MnGaAlS4, sheet, +4.5% uniaxial strain in its plane, at right angles to a shortest lattice vector, other dimensions held by DFT-PBEsol (remark: doubtful) -> vacuum work function 3.85 eV
NbWS₂Se₂, 2D slab, +0.75% biaxial strain in its plane by DFT-PBEsol -> vacuum work function 5.69 eV
MoReS₄, 2D slab by DFT (r2SCAN) -> vacuum work function 4.53 eV
ordered MoTaSe₁.₅Te₂.₅, 2D slab, on the lattice of Mo2V2Se3Te5 by DFT (r2SCAN) (remark: doubtful) -> vacuum work function 4.73 eV
TiTaS₂Te₂, 2D slab, -1% biaxial strain in its plane by DFT (LDA) -> vacuum work function 4.86 eV
TaWS₄, 2D slab, +1.5% uniaxial strain in its plane, at right angles to a shortest lattice vector by DFT-PBE -> vacuum work function 5.82 eV
NiTa₂S₄, 2D slab by DFT-PBEsol -> vacuum work function 5.62 eV
NbMoS₃Se, 2D slab, +0.5% biaxial strain in its plane by DFT (LDA) (remark: doubtful) -> vacuum work function 6.22 eV
NaGaSSe, sheet by DFT-PBE (remark: doubtful) -> vacuum work function 6.53 eV
AgTa₂S₄, 2D slab by DFT-PBE -> vacuum work function 5.68 eV
VZrSe4, sheet, +1.2% biaxial strain in its plane by hybrid DFT (HSE06) (remark: doubtful: this k-mesh is coarse for a metal) -> vacuum work function 6.25 eV
NbWS₄, 2D slab by PW91+SOC -> vacuum work function 5.92 eV
TaMoSe₄, 2D slab by DFT-PBEsol -> vacuum work function 5.46 eV
HfSnS₂Se₂, 2D slab, +3% biaxial strain in its plane by DFT-PBE -> vacuum work function 6.13 eV
ReSnS₄, 2D slab by PBEsol+SOC -> vacuum work function 5.61 eV
NbSeTe, sheet by DFT (r2SCAN) -> vacuum work function 5.30 eV
GeBi₂Se₂Te₂, 2D slab, +1% uniaxial strain in its plane, at right angles to a shortest lattice vector by DFT-PBE (remark: doubtful) -> vacuum work function 4.52 eV
HfSnSe2Te2, sheet, +1% uniaxial strain in its plane, at right angles to a shortest lattice vector by DFT-PBE (remark: doubtful) -> vacuum work function 5.46 eV
ZrSnSe4, sheet, +1% uniaxial strain along a shortest lattice vector by DFT-PBE -> vacuum work function 5.81 eV
Co₂AsI, 2D slab, on the lattice of Fe2AsI by DFT-PBEsol (remark: doubtful) -> vacuum work function 4.65 eV
NbOTe, 2D slab by PW91 (remark: doubtful) -> vacuum work function 4.46 eV
TaWSe₄, 2D slab by DFT (LDA) -> vacuum work function 5.57 eV
GaSbSe₃, 2D slab, +1% biaxial strain in its plane by DFT-PBE -> vacuum work function 4.13 eV
TaTeSe, sheet by DFT-PBE (remark: doubtful) -> vacuum work function 4.97 eV